When breakdown of CH<sub>3</sub>CH already adsorbed on nickel (111) into CH<sub>3</sub>* and CH* is calculated with optB88-vdW//rev-vdW-DF2 (remark: the same calculation in rev-vdW-DF2 missed its lab check), the activation energy (E<sub>a</sub>) relative to the adsorbed reactant state is 0.93 eV.
We ran optB88-vdW//rev-vdW-DF2 on the reaction Ni(dmap)2* → Ni(dmap)* + dmap* on Ni-terminated δ-Ni2Si(100) (axes b < a < c) (dmap: 1-dimethylamino-2-propoxide) (remark: the same calculation in rev-vdW-DF2 missed its lab check; DFT didn't follow the whole path) and found that its activation energy (E<sub>a</sub>) relative to the adsorbed reactant state is 0.52 eV and its energy of the activated complex relative to the reactant in the gas phase is -2.29 eV.
We ran rev-vdW-DF2 on the reaction Rh(acac)(CO)* → Rh(CO)* + acac* on Al/Rh-terminated RhAl(110) (acac: acetylacetonate) (remark: this method missed its lab check) and found that its activation energy (E<sub>a</sub>) relative to the adsorbed reactant state is 0.74 eV.
We ran RPBE//rev-vdW-DF2 on the reaction Al(acac)(CH3)* → Al(CH3)* + acac* on Al-terminated θ-CuAl2(001) (acac: acetylacetonate) (remark: the surface itself rearranges) and found that its activation energy (E<sub>a</sub>) relative to the adsorbed reactant state is 1.35 eV.
When the reaction SiCl3N(CH3)2* → N(CH3)2* + SiCl3* on Si/Ti-terminated C54-TiSi2(131) (axes a < b < c) is calculated with RPBE//rev-vdW-DF2 (remark: only an estimate, as no saddle converged; further bonds break past the saddle; the reactant is unbound in this method, so this means little), the activation energy (E<sub>a</sub>) relative to the adsorbed reactant state is 0.84 eV.
We ran r2SCAN+rVV10//rev-vdW-DF2 on the formation of Ti(NH)* and HN(CH<sub>3</sub>)<sub>2</sub>* from Ti(HN(CH<sub>3</sub>)<sub>2</sub>)(NH)* on TiN(100) terminated by both N and Ti atoms (remark: the same calculation in rev-vdW-DF2 missed its lab check) and found that its activation energy (E<sub>a</sub>) relative to the adsorbed reactant state is 0.96 eV.
We ran RPBE//rev-vdW-DF2 on the HfSi(210) surface reaction CH<sub>2</sub>NH* → CH<sub>2</sub>N* + H* (Si-terminated slab, cell edges b < c < a) and found that its activation energy (E<sub>a</sub>) relative to the adsorbed reactant state is 1.12 eV and its energy of the activated complex relative to the reactant in the gas phase is 0.07 eV.
When MoOF* → MoF* + O* on Mo(110) precovered with 6.2 O/nm² (1.12 nm² cell) is calculated with RPBE//rev-vdW-DF2 (remark: the layer rearranges into a higher form than its reference, and a lower one may exist), the activation energy (E<sub>a</sub>) relative to the adsorbed reactant state is 0.74 eV and the ΔΔE_TS (covered − clean, each vs. gas phase) is 1.04 eV.